First-principles data

PET-MAD, on a structure that it relaxed and DFT didn't predicts that the (116) surface of W2Ni9Pt (I4/mmm) (slab: large) has a MLIP adsorption energy of H2O (MLIP-relaxed structure) of -0.67 eV, a MLIP adsorption energy of NH3 (MLIP-relaxed structure) of -1.20 eV and an adsorption energy difference E_ads(H2O) − E_ads(NH3) from MLIP relaxations of 0.52 eV.